crystal & space group & case & experiment & method & remark & result \\
\hline
CdHgS2 & P3m1 & - & - & Stillinger-Weber (force field) & without LO-TO splitting & highest zone-center phonon 370 cm⁻¹ \\
antifluorite potassium bromoplatinate & - & +2.4% shear strain between [110] and [001] & - & TASK & - & electron effective mass 0.60 electron masses \\
SnHfS$_{2}$Se$_{2}$ & No. 156 & - & - & LDA & - & calculated band gap 0.5 eV \\
Mn$_{3}$O$_{4}$F$_{2}$ & No. 58 & - & - & PBE+U & - & formation energy -2.2 eV per atom \\
ZrHfBa$_{2}$O$_{6}$ & No. 225 & -2% biaxial strain in the (001) plane & - & PBE & - & hole mass (harmonic mean over directions) 1.146 m_e \\
Al2PAs & P3m1 & - & - & r2SCAN & - & calculated smallest direct gap 2.473 eV \\
AlCuAg & No. 156 & -2.4% uniaxial strain along [0001] & - & PBE & - & calculated band gap 0.0 eV \\
CsCaH3 & Pm-3m & -1% biaxial strain in the (111) plane & unstrained CsCaH3 (cubic perovskite, Pm-3m): a = 4.617 Å (298 K, XRD) & LDA & - & lattice constant a 4.447 Å; density 3.325 g/cm³; mean distance to the nearest neighbour 2.404 Å; shortest distance from H to its first shell of neighbours 2.223 Å; longest distance from H to its first shell of neighbours 2.223 Å; strain normal to the (111) plane 0.520 % \\